Simulation summary

Ta4N5 (I4/m, tetragonal), B diffusing interstitially, highest saddle for diffusion along [001], B coordinated by 1 N, host N off lattice sites
functional: DFT-r2SCAN
B Bader charge: 0.39 e
boron atomic volume V from Bader partitioning: 7.2 Å3

added boron atom in amorphous Ta36Si14N50, in one cell, at the highest saddle of the easiest endless path, with nearby atoms N 1.54, N 1.57, Si 2.08, Ta 2.34, Ta 2.34, Ta 2.79 Å away
functional: DFT-r2SCAN
remark: a learned potential made the glass
q_Bader(B): 0.57 e
approximate partial molar volume of boron (per atom): 1.6 Å3
max. displacement u_max of the host atoms (reached by Si): 0.80 Å